We ran r2SCAN+U+rVV10 on monoclinic chromium(II) iodide (C2/m, #12) and found that its mean atoms-in-molecules (AIM) basin volume for Cr is 14.0 Å^3 and its mean atoms-in-molecules (AIM) basin volume for I is 43.5 Å^3.

We ran r2SCAN+rVV10 on triclinic C28H20N2 (P-1, #2) and found that its mean atoms-in-molecules (AIM) basin volume for C is 10.6 Å^3, its mean atoms-in-molecules (AIM) basin volume for H is 6.3 Å^3 and its mean atoms-in-molecules (AIM) basin volume for N is 17.8 Å^3.

When trigonal Ti3TeSe6 (P-3m1, #164) is calculated with r2SCAN+rVV10, the mean atoms-in-molecules (AIM) basin volume for Ti is 9.4 Å^3, the mean atoms-in-molecules (AIM) basin volume for Te is 39.5 Å^3 and the mean atoms-in-molecules (AIM) basin volume for Se is 28.0 Å^3.

When Ca2Ir7Al12 (P-6) is calculated with r2SCAN, the mean atoms-in-molecules (AIM) basin volume for Ca is 13.4 Å^3, the mean atoms-in-molecules (AIM) basin volume for Ir is 33.9 Å^3 and the mean atoms-in-molecules (AIM) basin volume for Al is 6.4 Å^3.

We ran r2SCAN on tetragonal Fe3Ti5 (P4/mmm, #123) and found that its mean atoms-in-molecules (AIM) basin volume for Ti is 11.5 Å^3 and its mean atoms-in-molecules (AIM) basin volume for Fe is 17.2 Å^3.

We ran r2SCAN on BaCd2 (Imma) and found that its mean atoms-in-molecules (AIM) basin volume for Ba is 30.8 Å^3 and its mean atoms-in-molecules (AIM) basin volume for Cd is 32.3 Å^3.

When ZnInBi (F-43m) is calculated with r2SCAN+rVV10, the mean atoms-in-molecules (AIM) basin volume for Zn is 17.8 Å^3, the mean atoms-in-molecules (AIM) basin volume for In is 26.6 Å^3 and the mean atoms-in-molecules (AIM) basin volume for Bi is 34.0 Å^3.

When triclinic AuAsSe4 (P-1, #2) is calculated with r2SCAN+rVV10, the mean atoms-in-molecules (AIM) basin volume for Au is 25.3 Å^3, the mean atoms-in-molecules (AIM) basin volume for As is 18.2 Å^3 and the mean atoms-in-molecules (AIM) basin volume for Se is 31.9 Å^3.

We ran r2SCAN on tetragonal Al8Pd4Ba (I4/mmm, #139) and found that its mean atoms-in-molecules (AIM) basin volume for Ba is 22.7 Å^3, its mean atoms-in-molecules (AIM) basin volume for Pd is 24.1 Å^3 and its mean atoms-in-molecules (AIM) basin volume for Al is 12.7 Å^3.

We ran r2SCAN+rVV10 on monoclinic ScMn2Tl3Te6 (C2/m, #12) and found that its mean atoms-in-molecules (AIM) basin volume for Tl is 29.5 Å^3, its mean atoms-in-molecules (AIM) basin volume for Mn is 13.7 Å^3, its mean atoms-in-molecules (AIM) basin volume for Sc is 11.9 Å^3 and its mean atoms-in-molecules (AIM) basin volume for Te is 37.2 Å^3.

When tetragonal SnTaSc (P4/nmm, #129) is calculated with r2SCAN, the mean atoms-in-molecules (AIM) basin volume for Sc is 12.6 Å^3, the mean atoms-in-molecules (AIM) basin volume for Ta is 19.9 Å^3 and the mean atoms-in-molecules (AIM) basin volume for Sn is 32.1 Å^3.

When tetragonal BiIn12Mg3 (P4/mmm, #123) is calculated with r2SCAN, the mean atoms-in-molecules (AIM) basin volume for Mg is 8.6 Å^3, the mean atoms-in-molecules (AIM) basin volume for In is 28.9 Å^3 and the mean atoms-in-molecules (AIM) basin volume for Bi is 32.0 Å^3.

When tetragonal InZn3Sr (I4mm, #107) is calculated with r2SCAN, the mean atoms-in-molecules (AIM) basin volume for Sr is 20.1 Å^3, the mean atoms-in-molecules (AIM) basin volume for Zn is 20.5 Å^3 and the mean atoms-in-molecules (AIM) basin volume for In is 28.7 Å^3.

When monoclinic Os3Sr2B5 (C2, #5) is calculated with r2SCAN, the mean atoms-in-molecules (AIM) basin volume for Sr is 18.0 Å^3, the mean atoms-in-molecules (AIM) basin volume for Os is 20.2 Å^3 and the mean atoms-in-molecules (AIM) basin volume for B is 9.9 Å^3.

When hexagonal Sn2ZnY6 (P-62m, #189) is calculated with r2SCAN, the mean atoms-in-molecules (AIM) basin volume for Y is 21.1 Å^3, the mean atoms-in-molecules (AIM) basin volume for Zn is 38.3 Å^3 and the mean atoms-in-molecules (AIM) basin volume for Sn is 45.2 Å^3.

We ran r2SCAN on LaRuB4 (Pbam) and found that its mean atoms-in-molecules (AIM) basin volume for La is 17.3 Å^3, its mean atoms-in-molecules (AIM) basin volume for Ru is 14.4 Å^3 and its mean atoms-in-molecules (AIM) basin volume for B is 8.8 Å^3.

We ran r2SCAN on hexagonal strontium metaniobate (P63/mcm, #193) and found that its mean atoms-in-molecules (AIM) basin volume for Sr is 18.3 Å^3, its mean atoms-in-molecules (AIM) basin volume for Nb is 8.9 Å^3 and its mean atoms-in-molecules (AIM) basin volume for O is 15.7 Å^3.

When hexagonal HgBaO2 (P6322, #182) is calculated with r2SCAN, the mean atoms-in-molecules (AIM) basin volume for Ba is 26.0 Å^3, the mean atoms-in-molecules (AIM) basin volume for Hg is 25.1 Å^3 and the mean atoms-in-molecules (AIM) basin volume for O is 16.3 Å^3.

We ran r2SCAN+rVV10 on monoclinic SnNa2Se3 (P21/c, #14) and found that its mean atoms-in-molecules (AIM) basin volume for Na is 10.4 Å^3, its mean atoms-in-molecules (AIM) basin volume for Sn is 20.2 Å^3 and its mean atoms-in-molecules (AIM) basin volume for Se is 41.0 Å^3.

We ran r2SCAN on tetragonal FeMn2TaC (P4/mmm, #123) and found that its mean atoms-in-molecules (AIM) basin volume for Ta is 14.3 Å^3, its mean atoms-in-molecules (AIM) basin volume for Mn is 11.0 Å^3, its mean atoms-in-molecules (AIM) basin volume for Fe is 11.1 Å^3 and its mean atoms-in-molecules (AIM) basin volume for C is 8.6 Å^3.

When L12 Ir3U is calculated with r2SCAN, the mean atoms-in-molecules (AIM) basin volume for U is 15.5 Å^3 and the mean atoms-in-molecules (AIM) basin volume for Ir is 16.6 Å^3.

When hexagonal PdSc6Ge2 (P-62m, #189) is calculated with r2SCAN, the mean atoms-in-molecules (AIM) basin volume for Sc is 13.6 Å^3, the mean atoms-in-molecules (AIM) basin volume for Pd is 37.1 Å^3 and the mean atoms-in-molecules (AIM) basin volume for Ge is 34.2 Å^3.

We ran r2SCAN+rVV10 on monoclinic Pu2AcCs3S6 (C2/m, #12) and found that its mean atoms-in-molecules (AIM) basin volume for Cs is 37.3 Å^3, its mean atoms-in-molecules (AIM) basin volume for Ac is 25.0 Å^3, its mean atoms-in-molecules (AIM) basin volume for Pu is 21.2 Å^3 and its mean atoms-in-molecules (AIM) basin volume for S is 33.4 Å^3.

We ran r2SCAN+rVV10 on CsRb2AlBi2 (Ibam) and found that its mean atoms-in-molecules (AIM) basin volume for Cs is 43.3 Å^3, its mean atoms-in-molecules (AIM) basin volume for Rb is 34.5 Å^3, its mean atoms-in-molecules (AIM) basin volume for Al is 15.2 Å^3 and its mean atoms-in-molecules (AIM) basin volume for Bi is 64.3 Å^3.

We ran r2SCAN on EuBCO (Cu3EuBa2O7) and found that its mean atoms-in-molecules (AIM) basin volume for Ba is 21.8 Å^3, its mean atoms-in-molecules (AIM) basin volume for Eu is 14.2 Å^3, its mean atoms-in-molecules (AIM) basin volume for Cu is 10.5 Å^3 and its mean atoms-in-molecules (AIM) basin volume for O is 12.1 Å^3.

We ran r2SCAN+rVV10 on triclinic C12H22N4O10 (P-1, #2) and found that its mean atoms-in-molecules (AIM) basin volume for C is 7.9 Å^3, its mean atoms-in-molecules (AIM) basin volume for H is 3.4 Å^3, its mean atoms-in-molecules (AIM) basin volume for O is 16.3 Å^3 and its mean atoms-in-molecules (AIM) basin volume for N is 14.5 Å^3.

We ran r2SCAN+rVV10 on tetragonal Ca2K2AsP (P4mm, #99) and found that its mean atoms-in-molecules (AIM) basin volume for K is 25.8 Å^3, its mean atoms-in-molecules (AIM) basin volume for Ca is 15.6 Å^3, its mean atoms-in-molecules (AIM) basin volume for As is 55.1 Å^3 and its mean atoms-in-molecules (AIM) basin volume for P is 52.8 Å^3.

When triclinic BiNa6F12 (P-1, #2) is calculated with r2SCAN, the mean atoms-in-molecules (AIM) basin volume for Na is 8.4 Å^3, the mean atoms-in-molecules (AIM) basin volume for Bi is 11.7 Å^3 and the mean atoms-in-molecules (AIM) basin volume for F is 16.5 Å^3.

We ran r2SCAN on rhombohedral V3N2 (R-3c, #167) and found that its mean atoms-in-molecules (AIM) basin volume for V is 9.9 Å^3 and its mean atoms-in-molecules (AIM) basin volume for N is 9.5 Å^3.

We ran r2SCAN on monoclinic Cu2RhLa2 (C2/m, #12) and found that its mean atoms-in-molecules (AIM) basin volume for La is 23.7 Å^3, its mean atoms-in-molecules (AIM) basin volume for Rh is 24.1 Å^3 and its mean atoms-in-molecules (AIM) basin volume for Cu is 20.9 Å^3.

We ran r2SCAN on orthorhombic IrPSe (Pmn21, #31) and found that its mean atoms-in-molecules (AIM) basin volume for Ir is 17.3 Å^3, its mean atoms-in-molecules (AIM) basin volume for P is 14.9 Å^3 and its mean atoms-in-molecules (AIM) basin volume for Se is 19.0 Å^3.

We ran r2SCAN on tetragonal NiCo4Ti5 (P4/mmm, #123) and found that its mean atoms-in-molecules (AIM) basin volume for Ti is 9.9 Å^3, its mean atoms-in-molecules (AIM) basin volume for Co is 16.8 Å^3 and its mean atoms-in-molecules (AIM) basin volume for Ni is 16.8 Å^3.